Calculated properties

Q: What does r²SCAN give for an O atom (bonded to 1 In and 2 Ga at 1.83 to 2.25 Å) in amorphous In-Ga oxide (In:Ga = 1:5) (defect-free, quenched sample 6) (remark: such values missed their lab check; a learned potential made the glass)?
A: The ¹⁷O quadrupolar coupling constant C_Q is -5.02 MHz and the η_Q is 0.76.

Task: estimate the r²SCAN result for an O atom (bonded to 1 In, 1 Ga and 1 Zn; 3.89 Å from the defect) at an O vacancy (charge +2; the missing O was bonded to 1 In, 1 Ga and 1 Zn; nearest metals In at 2.2 Å, Ga at 2.3 Å, Zn at 2.4 Å, Zn at 3.2 Å and Zn at 3.3 Å) in amorphous 1:1:2 indium-gallium-zinc oxide (remark: such values missed their lab check; a learned potential made the glass).
Answer: ¹⁷O quadrupolar coupling constant C_Q 5.28 MHz and η_Q 0.61

Q: What does HSE06 on r²SCAN geometries give for an O atom (bonded to 4 In at 2.09 to 2.27 Å) in amorphous ternary oxide containing indium and zinc in a mole ratio of 2 to 1 (defect-free, quenched sample 8) (remark: such values missed their lab check; a learned potential made the glass)?
A: The ¹⁷O quadrupolar coupling constant C_Q is -1.75 MHz.

Q: What does HSE06 on r²SCAN geometries give for an O atom (bonded to 1 In, 1 Ga and 1 Zn; 3.88 Å from the defect) at interstitial H (charge +1; as a hydroxyl; nearest metals Zn at 2.5 Å, Ga at 2.7 Å, In at 2.8 Å, Zn at 3.0 Å and Zn at 3.1 Å) in amorphous In-Ga-Zn oxide (In:Ga:Zn = 1:3:6) (remark: such values missed their lab check; a learned potential made the glass)?
A: The ¹⁷O quadrupolar coupling constant C_Q is 5.81 MHz.

Q: What does HSE06 on r²SCAN geometries give for an O atom (bonded to 3 In and 1 Zn at 2.01 to 2.24 Å) in amorphous In-Zn oxide (In:Zn = 5:1) (defect-free, quenched sample 5) (remark: such values missed their lab check; a learned potential made the glass)?
A: The ¹⁷O quadrupolar coupling constant C_Q is 3.19 MHz.

Task: estimate the r²SCAN result for an O atom (bonded to 3 In and 1 Ga; 3.43 Å from the defect) at an O vacancy holding one H (charge +1; as H on metal; the missing O was bonded to 4 In; nearest metals In at 2.2 Å, In at 2.2 Å, In at 2.5 Å, In at 2.6 Å and Ga at 3.6 Å) in amorphous ternary oxide containing indium and gallium in a mole ratio of 2 to 1 (remark: such values missed their lab check; a learned potential made the glass).
Answer: ¹⁷O quadrupolar coupling constant C_Q -2.27 MHz and η_Q 0.46

Task: estimate the LAK on r²SCAN geometries result for an O atom (bonded to 2 In, 1 Ga and 1 Zn; 3.06 Å from the defect) at an O vacancy holding one H (charge -1; as H on metal; the missing O was bonded to 1 In, 2 Ga and 1 Zn; nearest metals Ga at 1.8 Å, Ga at 2.2 Å, In at 2.5 Å, Ga at 3.0 Å and Zn at 3.2 Å) in amorphous In-Ga-Zn oxide (In:Ga:Zn = 3:2:1) (remark: such values missed their lab check; a learned potential made the glass; it may ionize in a larger cell; metals trap two of the electrons, and in HSE06 such forms are almost never as stable as charge +1; includes a lasting rearrangement of the glass).
Answer: ¹⁷O quadrupolar coupling constant C_Q 3.07 MHz

Q: What does r²SCAN give for an O atom (bonded to 2 Ga and 1 Zn; 3.48 Å from the defect) at interstitial H (charge -1; as a hydroxyl; nearest metals Zn at 2.2 Å, Zn at 2.5 Å, Ga at 2.5 Å, Ga at 2.7 Å and Ga at 2.7 Å) in amorphous ternary oxide containing gallium and zinc in a mole ratio of 2 to 1 (remark: such values missed their lab check; a learned potential made the glass; the structure isn't a minimum in HSE06; metals trap two of the electrons; includes a lasting rearrangement of the glass)?
A: The ¹⁷O quadrupolar coupling constant C_Q is 5.20 MHz and the η_Q is 0.60.